Calculated properties

Task: estimate the r2SCAN meta-GGA result for VNi6Rh2 (space group C2/m).
Answer: magnetisation 0.42 T and spin polarisation at Fermi level -48 %